Q: What does MS0 give for TaMo₃O₈ (R3̄)?
A: The net magnetization is 0.58 μ_B/atom.